Computed values

1. aqueous [Zn(C6H5O3)(H2O)4]⁺, octahedral, singlet, ligand bound by 1 carbonyl O and 1 phenolic O; ligand, in any protonation state: maltolate: ωB97M-V/SMD//B3LYP-D4 with 12 explicit outer waters (remark: a structure keeps a stray imaginary mode) total charge on the outer waters from IAO population analysis 0.13 e
2. [IrCl6]³⁻(aq), singlet octahedral complex: ωB97M-V/SMD//B3LYP-D4 with 12 explicit outer waters total charge on the outer waters from IAO population analysis -0.62 e
3. aqueous [MnF2(H2O)4], octahedral, sextet: ωB97M-V/SMD//B3LYP-D4 with 12 explicit outer waters total charge on the outer waters from IAO population analysis 0.06 e
4. aqueous species Ga(C4H5O6)(H2O)5²⁺, octahedral, singlet, ligand bound by 1 carboxyl O, protonated at alcohol O ×2 and carboxyl O; ligand, in any protonation state: L-tartrate: ωB97M-V/SMD//B3LYP-D4 with 12 explicit outer waters total charge on the outer waters from IAO population analysis 0.82 e
5. [Cu(SO4)(OH)(H2O)4]− in water, octahedral, doublet, ligand bound by 1 sulfuryl O; ligand, in any protonation state: sulfate: ωB97M-V/SMD//B3LYP-D4 with 12 explicit outer waters total charge on the outer waters from IAO population analysis -0.20 e
6. [Fe(C4H5O4)(OH)(H2O)4]⁺(aq), octahedral, sextet, ligand bound by 1 carboxyl O, protonated at carboxyl O; ligand, in any protonation state: succinate: ωB97M-V/SMD//B3LYP-D4 with 12 explicit outer waters total charge on the outer waters from IAO population analysis 0.40 e
7. aqueous species Fe(C5HF6O2)(H2O)4²⁺, octahedral, sextet, ligand bound by 2 carbonyl O; ligand, in any protonation state: hexafluoroacetylacetonate: ωB97M-V/SMD//B3LYP-D4 with 12 explicit outer waters total charge on the outer waters from IAO population analysis 0.74 e
8. [Fe(CH2N5)(H2O)5]⁺(aq), octahedral, quintet, ligand bound by 1 ring N; ligand, in any protonation state: 5-aminotetrazolate: ωB97M-V/SMD//B3LYP-D4 with 12 explicit outer waters total charge on the outer waters from IAO population analysis 0.31 e